DFT results

Q: What does PBEsol give for WNbPt2 (Cmmm) (remark: without LO-TO splitting)?
A: The highest phonon wavenumber at q = 0 (without LO–TO splitting) is 210 cm-1.

Task: estimate the MACE-MPA-0 (machine-learned potential) result for SrZrIrAl (F-43m) (remark: without LO-TO splitting).
Answer: highest phonon wavenumber at q = 0 (without LO–TO splitting) 258 cm-1

Q: What does r2SCAN give for Ag2ZnSiTe4 (I-4) (remark: without LO-TO splitting)?
A: The highest phonon wavenumber at q = 0 (without LO–TO splitting) is 336 cm-1.

Q: What does CHGNet 0.3.0+D3(BJ) (machine-learned potential) give for CsRbWO4 (I-4) (remark: without LO-TO splitting)?
A: The highest phonon wavenumber at q = 0 (without LO–TO splitting) is 855 cm-1.

Task: estimate the SevenNet-0 (machine-learned potential) result for PdNi2AgIn6 (Pm) (remark: without LO-TO splitting).
Answer: highest phonon wavenumber at q = 0 (without LO–TO splitting) 177 cm-1

Q: What does SevenNet-l3i5 (machine-learned potential) give for LuGa3C3 (Cc) (remark: without LO-TO splitting)?
A: The highest phonon wavenumber at q = 0 (without LO–TO splitting) is 687 cm-1.

Q: What does PET-OMat-S (machine-learned potential) give for Os2Al3Ga (C2) (remark: without LO-TO splitting)?
A: The highest phonon wavenumber at q = 0 (without LO–TO splitting) is 442 cm-1.

Task: estimate the PET-OMat-S (machine-learned potential) result for NaAgTlAlS4 (I-4) (remark: without LO-TO splitting).
Answer: highest phonon wavenumber at q = 0 (without LO–TO splitting) 402 cm-1

Task: estimate the PET-MAD-S 1.6+D3(BJ) (machine-learned potential) result for C10F4N4S4 (P21/c) (at the lattice parameters of C10H4N4S4) (remark: without LO-TO splitting).
Answer: highest phonon wavenumber at q = 0 (without LO–TO splitting) 1595 cm-1

Q: What does PET-OMat-S (machine-learned potential) give for VPd5 (Cmmm) (remark: without LO-TO splitting)?
A: The highest phonon wavenumber at q = 0 (without LO–TO splitting) is 214 cm-1.

Task: estimate the PET-OMAD-S (machine-learned potential) result for Sc4ZrAg5 (P4/mmm) (remark: without LO-TO splitting).
Answer: highest phonon wavenumber at q = 0 (without LO–TO splitting) 212 cm-1

Q: What does rVV10 give for C22H18Cl2N2Pd (P-1) (pressurized to 6 GPa) (remark: without LO-TO splitting)?
A: The highest phonon wavenumber at q = 0 (without LO–TO splitting) is 3176 cm-1.